Simulation summary

r2SCAN + spin-orbit coupling gives Pt2As2O7 (Fd-3m) a ΔSO of 0.35 eV, an energy separation of the spin-split valence bands of 0.00 meV, a valence-band spin-splitting coefficient α of 0.00 eV Å, a conduction band spin-splitting energy of 0.00 meV and a conduction-band spin-splitting coefficient α of 0.00 eV Å. r2SCAN + spin-orbit coupling gives LaYO2Br2 (P4mm) a ΔSO of 0.42 eV, an energy separation of the spin-split valence bands of 0.00 meV and a conduction band spin-splitting energy of 0.00 meV. r2SCAN + spin-orbit coupling predicts that SrCa2Se3 (P-3m1) has a ΔSO of 0.40 eV, an energy separation of the spin-split valence bands of 0.00 meV, a valence-band spin-splitting coefficient α of 0.00 eV Å, a conduction band spin-splitting energy of 0.00 meV and a conduction-band spin-splitting coefficient α of 0.00 eV Å. r2SCAN + spin-orbit coupling gives LuF3 (Pm-3m) a ΔSO of 0.14 eV, an energy separation of the spin-split valence bands of 0.00 meV, a valence-band spin-splitting coefficient α of 0.00 eV Å, a conduction band spin-splitting energy of 0.00 meV and a conduction-band spin-splitting coefficient α of 0.00 eV Å. r2SCAN + spin-orbit coupling gives chalcopyrite BeGeP2 a ΔSO of 0.079 eV, an energy separation of the spin-split valence bands of 0.00 meV and a conduction band spin-splitting energy of 0.00 meV. r2SCAN + spin-orbit coupling predicts that cubic vacancy-ordered double perovskite Rb2TeI6 has a ΔSO of 0.51 eV, an energy separation of the spin-split valence bands of 0.00 meV, a valence-band spin-splitting coefficient α of 0.00 eV Å, a conduction band spin-splitting energy of 0.00 meV and a conduction-band spin-splitting coefficient α of 0.00 eV Å. r2SCAN + spin-orbit coupling gives MgInAlTe4 (I-4) a ΔSO of 0.77 eV, an energy separation of the spin-split valence bands of 0.00 meV, a valence-band spin-splitting coefficient α of 0.15 eV Å, a conduction band spin-splitting energy of 0.00 meV and a conduction-band spin-splitting coefficient α of 0.12 eV Å. r2SCAN + spin-orbit coupling gives Zn2SnSiAs4 (I-4) a ΔSO of 0.30 eV, an energy separation of the spin-split valence bands of 0.00 meV and a conduction band spin-splitting energy of 0.00 meV.